Calculated properties

amorphous SiO2 surface with 4.1 OH groups per nm², band of the umbrella of CH3 bonded to Si (mixed with the twist of CH2 bonded to C and N; 3 modes per cell) at the reacting site after the step O-H* + SiMe3(NC4H8) → O-SiMe2(NC4H8)* + CH4, 1.5 nm² cell
functional: r2SCAN+rVV10
remark: such values missed their lab check in r2SCAN+rVV10; one small patch, and a learned potential made the glass; the product may have lower forms
intensity-weighted harmonic frequency ΣI_iω_i/ΣI_i: 1277 1/cm
harmonic wavenumber after deuteration (H → D): 1015 1/cm

monoclinic HfO2 (P21/c), W on Hf's site next to a vacancy of O, charge +1, spin 1/2, on the O site with 4 Hf at a mean 2.20 Å, about C1 symmetry
functional: PBEsol on HSE06 geometries
combined contribution of all hafnium atoms to the net spin magnetisation: 0.04 electrons
combined contribution of all oxygen atoms to the net spin magnetisation: 0.24 electrons
combined contribution of all tungsten atoms to the net spin magnetisation: 0.72 electrons